Formula, Space group, Method, Result
Cs₂RbCrO₄, #4, r2SCAN meta-GGA, theoretical lowest direct bandgap 0.47 eV
La₃B₂N₄, #71, r2SCAN meta-GGA, formation energy per atom -1.51 eV atom⁻¹
KSi2O4Br, R-3m, r²SCAN+rVV10, mass density 2.47 g/cm³; energy above the lowest-energy combination of other phases 77 meV atom⁻¹; cohesive energy 5.64 eV atom⁻¹
HgGa₄P₄Se, #160, r2SCAN meta-GGA, magnetization M 0.00 μB per atom
TlGa₄AsP₄, #1, HSE06 hybrid DFT, theoretical bandgap energy 1.81 eV
Sr2Mn2ZnAs2O2, I4/mmm, r2SCAN meta-GGA, theoretical lowest direct bandgap 0.91 eV
K₂Cd₃As₄, #72, r²SCAN+rVV10, O₂ uptake by weight in the first reaction step 2.5 %
Rh₃IrAl₄, #229, r2SCAN meta-GGA, formation energy per atom -1.14 eV atom⁻¹